Computed values

Hg₁₁MoTe₄S₈ (P1)
functional: r2SCAN+rVV10
ρ: 7.52 g/cm³
energy relative to competing phases: 180 meV atom⁻¹
cohesive energy of the solid: 2.15 eV per atom
density of states at the Fermi level: 0.06 per eV per atom

Na₄Al₃Ge₃O₁₂(NO₂) (Cc)
functional: r2SCAN meta-GGA
ρ: 2.78 g/cm³
energy relative to competing phases: 17 meV atom⁻¹
cohesive energy of the solid: 5.05 eV per atom

Ti2Zn2N (P-3m1)
functional: r2SCAN meta-GGA
net magnetization: 0.00 μB per atom

CsNaO (R3̄m)
functional: r2SCAN+rVV10
ΔEf: -1.27 eV per atom

TiO₂(H)
functional: r2SCAN+U
bulk modulus: 116 GPa
observed: TiO2 (rutile, P42/mnm): bulk modulus = 215.5 GPa (adiabatic, ultrasonic)

PbSnTe2 (Pmc21)
functional: G0W0 from r2SCAN (with r2SCAN's spin-orbit coupling added)
computed direct QP gap (G₀W₀+SOC): 0.49 eV
lowest direct bandgap relative to the fundamental bandgap (one-shot GW with spin-orbit interaction): 0.03 eV

Zn3GaS4Cl (Cmc21)
functional: r2SCAN+rVV10
volume per atom: 21.0 Å³/atom

Rh₂Pt₆P₃ (I4₁md)
functional: r2SCAN meta-GGA
ΔEf: -0.47 eV per atom